At the r2SCAN level, Ca2YZrAs4 (P2/m) shows a g(E_F) of 0.33 per eV per atom.
According to r²SCAN+rVV10, Cs2NaSb2Sn (Ibam) has a g(E_F) of 0.23 per eV per atom.
According to r2SCAN, CeCu2KP2 (P-3m1) has a g(E_F) of 0.29 per eV per atom.
At the r2SCAN level, InRuTi2 (P4/mmm) shows a g(E_F) of 0.85 per eV per atom.
According to r2SCAN, Al4CuY5 (P4/mmm) has a g(E_F) of 0.62 per eV per atom.
According to r2SCAN, Fe2Si4Zr3 (C2/m) has a g(E_F) of 0.43 per eV per atom.
According to r2SCAN, ScZn2Zr6 (C2/m) has a g(E_F) of 0.88 per eV per atom.
According to r2SCAN, Si6Sr (Cmcm) has a g(E_F) of 0.26 per eV per atom.
At the r2SCAN level, GaMnPt2 (P4/mmm) shows a g(E_F) of 0.20 per eV per atom.
According to r2SCAN, Mg2Pt3Si5 (Cmc21) has a g(E_F) of 0.23 per eV per atom.
At the r2SCAN level, CdCuF6 (R-3) shows a g(E_F) of 0.20 per eV per atom.
At the r2SCAN level, Pd20Te7 (R-3) shows a g(E_F) of 0.47 per eV per atom.
According to r2SCAN, GaLaZn (P6_3/mmc) has a g(E_F) of 0.39 per eV per atom.
At the r2SCAN level, La4Si3 (I-43d) shows a g(E_F) of 0.029 per eV per atom.
According to r2SCAN, Ni6TiZn3 (P2_1/m) has a g(E_F) of 0.45 per eV per atom.
At the r2SCAN level, AsGe2S3Y6 (C2/m) shows a g(E_F) of 0.17 per eV per atom.
At the r2SCAN level, Ga3Ni4Y2Zn (P-4m2) shows a g(E_F) of 0.62 per eV per atom.
At the r2SCAN level, Fe8Hf3Mg (R3m) shows a g(E_F) of 0.60 per eV per atom.
According to r2SCAN, Nb2NiPd (P4/mmm) has a g(E_F) of 0.81 per eV per atom.
At the r2SCAN level, CaCuZnGe2 (I-4m2) shows a g(E_F) of 0.19 per eV per atom.
At the r2SCAN level, InOY3 (P4/nmm) shows a g(E_F) of 0.31 per eV per atom.
At the r2SCAN level, La2ScZn (Imm2) shows a g(E_F) of 1.05 per eV per atom.
At the r2SCAN level, MnP2Pd7 (I4/mmm) shows a g(E_F) of 0.41 per eV per atom.
According to r2SCAN, CaGdIn2Pd4 (P-6m2) has a g(E_F) of 0.50 per eV per atom.
At the r2SCAN level, Ba5Ga6 (Cmmm) shows a g(E_F) of 0.44 per eV per atom.
According to r2SCAN, CuLa2Zn3 (Pmm2) has a g(E_F) of 0.74 per eV per atom.
According to r2SCAN, Zn2GaSiAs4 (I-42m) has a g(E_F) of 0.36 per eV per atom.
According to r2SCAN, InRh3Se2Sn (R-3m) has a g(E_F) of 0.20 per eV per atom.
According to r2SCAN, Al11Mg (P6/mmm) has a g(E_F) of 0.40 per eV per atom.
At the r²SCAN+U level, β-O5PV2 (I4_1/amd) shows a g(E_F) of 0.059 per eV per atom.
At the r2SCAN level, Cu2Ga2Sc (P4/nmm) shows a g(E_F) of 0.47 per eV per atom.
At the r2SCAN level, Mg6Au5Zn (Immm) shows a g(E_F) of 0.27 per eV per atom.